Computed values

V$_{\mathrm{In}}^{0}$ (site 3 of 6) in In$_{6}$Ga$_{2}$N$_{5}$As$_{3}$ (P3m1, trigonal) (48-atom cell) was studied in DFT-r2SCAN, where its density of states within about 0.4 eV of the Fermi energy equals 0.225 states/eV per atom. Within TM, a sheet of HfS2 is found to have an ionization energy of 6.50 eV. Within r2SCAN+rVV10, Al substituting for Fe in ZrFeCo4 (F-43m) (1 in 4) is found to have an energy of substitution of -0.64 eV. Within MS0, the (110) face of RbAuSeS$_{2}$ (C2/c, monoclinic) (10.9 Å film) is found to have an EA of 3.29 eV. The (001) surface of LiCrGe2O6 (C2/c) (10.2 Å film) was studied in DFT-PBEsol, where its ionization energy equals 5.55 eV. Within DFT-r2SCAN, the (100) face of orthorhombic RuB$_{2}$ (5.7 Å film) is found to have a work function Φ of 5.08 eV. Ca$_{4}$Ag$_{3}$AuPb$_{8}$ (I$\bar{4}$2m, tetragonal) was studied in DFT-PBEsol, where its volume equals 25.6 A^3/atom. Within BEEF-vdW, H$_{\mathrm{O}}$ (4-fold site) in HfO$_{2}$ (Pca2$_{1}$, orthorhombic) (6.25% H) is found to have a net μ$_{spin}$ per cell of 0.999 μ_B and a largest local spin magnetic moment μ$_{spin}$ of 0.191 μ_B. A sheet of InGa3Te2Se2 (Cm) (1 layer) was studied in DFT (LDA) (remark: doubtful: it includes the strain energy of another functional's geometry), where its enthalpy of formation equals -0.34 eV per atom. Within DFT-r2SCAN, a vanadium-for-Nb substitution in Nb$_{2}$NiSi$_{2}$ (Immm, orthorhombic) (7.14% V) is found to have a density of states within about 0.4 eV of the Fermi energy of 0.336 states/eV per atom. The (110) face of NiAu$_{4}$Zn$_{3}$ (P4/mmm, tetragonal) (11.1 Å film) was studied in SOGGA, where its density of states within about 0.2 eV of the Fermi energy equals 0.401 states/eV per atom. A sheet of WMoTeS2Se was studied in Stillinger-Weber (force field), where its enthalpy of mixing from the two-dimensional end members WMoS$_{3}$Se and WMoTe$_{3}$Se of the same structure type equals 24.36 meV per atom. Sr$_{4}$Mg$_{2}$BiP$_{3}$ (Cm, monoclinic) was studied in DFT-PBEsol, where its effective mass of electrons equals 0.31 m₀. Re substituting for Mn in MnPt4PdAs (P4/mmm) (1 in 4) was studied in PBEsol+DMFT, where its largest local d moment surviving at long times in the paramagnet equals 4.170 μ_B and its max. instantaneous d moment equals 4.241 μ_B. Within AM05, Pb$_{\mathrm{Mo}}$ in TiNbMo$_{2}$ (P4/mmm, tetragonal) (1 in 16) (remark: doubtful: it includes the strain energy of another functional's geometry) is found to have an energy of substitution of 0.52 eV. La2NiGaSi2 (Imm2) was studied in AM05, where its density of states within about 0.2 eV of the Fermi energy equals 0.709 states/eV per atom. Within TPSS, the (100) face of Cd$_{2}$HgS$_{2}$Te (Imm2, orthorhombic) (12.9 Å film) (remark: doubtful: it includes the strain energy of another functional's geometry) is found to have a surface energy γ of 0.19 J/m2. Within DFT-r2SCAN, Pd$_{\mathrm{Ag}}$ in Sc$_{5}$Co$_{2}$Ag (Fmmm, orthorhombic) (1 in 4) is found to have a density of states within about 0.4 eV of the Fermi energy of 0.935 states/eV per atom. NbPd$_{6}$Sn (P4/mmm, tetragonal) was studied in MS1, where its density of states within about 0.4 eV of the Fermi energy equals 0.499 states/eV per atom. Within PBEsol+D3, a neutral Se-on-Te antisite (site 1 of 2) in In3GaTe2Se2 (R3m) (32-atom cell, from the pure elements) (remark: doubtful: it includes the strain energy of another functional's geometry) is found to have an energy of formation of -0.53 eV. Ga$_{\mathrm{Se}}^{0}$ (site 2 of 2) in Y$_{4}$GaTeSe$_{2}$ (P2/m, monoclinic) (32-atom cell) was studied in DFT-r2SCAN, where its mean radial shift ⟨Δr⟩ of the defect's first neighbours (negative if inward) equals -0.072 Å and its displacement d$_{max}$ of the most displaced host atom equals 0.095 Å. Within rev-vdW-DF2, Ba$_{3}$SrPt$_{3}$ (R$\bar{3}$, rhombohedral) is found to have a density of states within about 0.4 eV of the Fermi energy of 0.495 states/eV per atom. Within DFT-r2SCAN, the (11$\bar{2}$0) face of ZrTa$_{2}$NbN$_{4}$ (P$\bar{6}$m2, hexagonal) (4.5 Å film) is found to have a density of states within about 0.2 eV of the Fermi energy of 0.650 states/eV per atom. Within DFT-HSE06, the (110) face of MgCd$_{4}$O$_{5}$ (I4/mmm, tetragonal) (9.3 Å film) is found to have an EA of 3.97 eV.